Simulation summary

formula, symmetry, case, functional, WF [eV]
Mn3CoAl4, P4/mmm, "(104) surface, ending in Mn3CoAl4 over Mn3CoAl4", r2SCAN, 4.69